Computed values

An O atom (bonded to 1 Ga and 2 Zn; 2.45 Å from the defect) at interstitial H (charge +1; as a hydroxyl; nearest metals Zn at 2.6 Å, In at 2.8 Å, Zn at 2.8 Å, In at 2.9 Å and Ga at 3.0 Å) in a-In–Ga–Zn–O with cation ratio In:Ga:Zn = 5:1:3 was studied in HSE06 on r2SCAN geometries (remark: such values missed their lab check; a learned potential made the glass; includes a lasting rearrangement of the glass), where its electric quadrupole coupling constant C_Q of the O-17 nucleus equals 4.63 MHz.